compound, space group, method, remark, result
Cu3Mn4IrO12, "P1, no. 1", DFT (r2SCAN), the magnetic order is undecided, largest atomic moment 3.24 μB; magnetisation 0.24 T; lead of parallel spins over the best other order -26 meV per magnetic atom
Ti2Nb3Re2Cu, P4/mmm, DFT (r2SCAN), -, formation energy -0.2 eV/atom